4H-SiC [P63mc], Ca on Si's site, 4H polytype, quasi-cubic (k) Si site, charge +1, 3 unpaired electrons, no free-carrier scattering, averaged over directions / HSE06 (partly with r²SCAN force constants) + T-matrix and Boltzmann transport (remark: the same calculation in r2SCAN missed its lab check on dopants that give free carriers; the defect's scattering is probably a little low; leaves out scattering by the defect's spin or reorientation; from a small supercell, whose images affect the defect strongly) / n_defect for a 10% reduction in κL at room temperature: 1.2e+18 cm⁻³ / n_defect for a 50% reduction in κL at room temperature: 3.6e+19 cm⁻³
Os [No. 194], suspended (10-10)-oriented film, 1.9 nm in thickness,, 16 atomic layers, both faces Os-terminated and cut 0.79 Å above the next layer / RPBE on rescaled r²SCAN geometries (remark: functionals differ widely on its moments) / N(EF): 0.848 states/(eV atom)
Mo(110) slab with a p(2×1) array of O adatoms in threefold-coordinated hollows (½ monolayer), C atom (bonded to 3 H and O; C-O 1.45 Å; one of 2 alike) of intact adsorbed Hf(OMe)4, coverage 0.89 per nm² / PBEsol ΔSCF on r²SCAN+rVV10 geometries (remark: not checked against measurements) / core-level C 1s binding-energy shift (relative to C bonded to 3 H and O in gaseous Hf(OMe)4, after adding the adsorbate-free surface's work function): -1.05 eV
clean α-MoO3(010) with an adsorbed Cl atom, coverage 0.77 per nm² / rev-vdW-DF2//r²SCAN+rVV10 (remark: not checked against measurements) / adsorption energy E_ads (negative = exothermic): -0.20 eV / adsorption energy referenced to half a gas-phase Cl2 molecule: 1.21 eV